{"formula": "monoclinic AlB3SbAs3", "sg": "#6", "xc": "PET-OMat-S (machine-learned potential)", "Hill shear modulus [GPa]": 70.66, "modulus of elasticity (Hill average) [GPa]": 170.3, "νH": 0.205, "hardness (Vickers, empirical estimate) [GPa]": 10.67, "polycrystalline P-wave velocity [km/s]": 6.262, "shear sound speed (polycrystalline) [km/s]": 3.814}
{"formula": "orthorhombic Zr3SnO8", "sg": "#71", "xc": "DFT-PBEsol", "Hill shear modulus [GPa]": 92.62, "modulus of elasticity (Hill average) [GPa]": 241.6, "highest zone-center phonon frequency of the computed cell [cm⁻¹]": 759.2, "ΔH_mix relative to SnO2 (P42/mnm) and ZrO2 (P42/mnm) [meV/atom]": 19.69, "νH": 0.304, "polycrystalline P-wave velocity [km/s]": 7.602}
{"formula": "monoclinic Na3Ag2AuC6", "sg": "#12", "xc": "MACE-MPA-0 (machine-learned potential)", "Hill shear modulus [GPa]": 17.12, "modulus of elasticity (Hill average) [GPa]": 44.89, "highest zone-center phonon frequency of the computed cell [cm⁻¹]": 1939, "ΔH_mix relative to NaAgC2 (P4/mmm) and NaAuC2 (P4/mmm) [meV/atom]": -0.125, "νH": 0.311, "polycrystalline P-wave velocity [km/s]": 3.946}
{"formula": "orthorhombic Ba4SeSH4", "sg": "#65", "xc": "optB88-vdW", "Hill shear modulus [GPa]": 17.53, "modulus of elasticity (Hill average) [GPa]": 45.49, "highest zone-center phonon frequency of the computed cell [cm⁻¹]": 934.4, "ΔH_mix relative to Ba2SeH2 (I4/mmm) and Ba2SH2 (I4/mmm) [meV/atom]": 3.897, "νH": 0.298, "polycrystalline P-wave velocity [km/s]": 3.651}